DFT results

Formula; Case; Method; Harmonic wavenumber (64-site cell, one k-point) [cm-1]
diamond cubic Si; Li in an interstitial position complexed with substitutional B, charge 0, C3v symmetry, local vibrational mode: the highest of 2, mainly a stretch of Si-B; HSE06 at r2SCAN's lattice; 651